Simulation summary

We ran PBEsol on rescaled r2SCAN geometries on O trapped at a vacancy of Ti in RuTi (Pm-3m) (O next to 1 Ru and 4 Ti, one Ru atom moved from its own site to a site of Ti) (remark: not checked against measurements) and found that its interstitial O–vacancy binding energy without zero-point correction (positive = attractive) is 1.30 eV and its vacancy trap binding energy for the oxygen interstitial (attraction positive, r2SCAN ZPVE included) is 1.30 eV.
When oxygen trapped by the vanadium vacancy in divanadium nitride (P$\bar{3}$1m, No. 162) (O coordination: 5 V + 2 N) is calculated with PBEsol on rescaled r2SCAN geometries (remark: not checked against measurements), the interstitial O–vacancy binding energy without zero-point correction (positive = attractive) is 1.03 eV and the vacancy trap binding energy for the oxygen interstitial (attraction positive, r2SCAN ZPVE included) is 1.02 eV.
We ran r2SCAN+rVV10 on rescaled r2SCAN geometries on oxygen trapped by the nitrogen vacancy in N$_2$TaTi (I4$_1$/amd, No. 141) (O next to 3 Ta, 3 Ti and 2 N) (remark: not checked against measurements; the real crystal is probably full of vacancies, unlike this ideal one) and found that its interstitial O–vacancy binding energy without zero-point correction (positive = attractive) is 4.06 eV and its vacancy trap binding energy for the oxygen interstitial (attraction positive, r2SCAN ZPVE included) is 4.13 eV.
When O trapped at a vacancy of C in Ti2CN (I41/amd) (O next to 6 Ti, one N atom moved from its own site to a site of C) is calculated with r2SCAN+rVV10 on rescaled r2SCAN geometries (remark: not checked against measurements; the lowest interstitial has a host atom off its site, which may take a high barrier to reach; in the undisturbed crystal it would dissolve less, bind to vacancies much more strongly and perhaps move faster; the lone vacancy reconstructs, with one N atom moved from its own site to a site of C), the interstitial O–vacancy binding energy without zero-point correction (positive = attractive) is 5.76 eV and the vacancy trap binding energy for the oxygen interstitial (attraction positive, r2SCAN ZPVE included) is 5.77 eV.